r2SCAN meta-GGA gives WMo$_{2}$Ga$_{8}$ [C2/m] a n(Ga 4p) per atom summed over filled states of 2.0 and an occupied Ga 4p band center relative to the Fermi level of -4.36 eV.
r2SCAN meta-GGA predicts that Ca$_{2}$Pt$_{6}$Si$_{3}$ [P$\bar{6}$2m] (remark: metallic, and in good metals electrons carry most of the heat) has a K/μ of 3.12, a longitudinal elastic wave velocity (v$_{l}$) of 4.28 km s⁻¹, a transverse sound velocity of 2.03 km s⁻¹, a Debye velocity of 2.28 km s⁻¹, a Debye characteristic temperature of 261 K and a minimum phonon thermal conductivity of 0.69 W/m-K.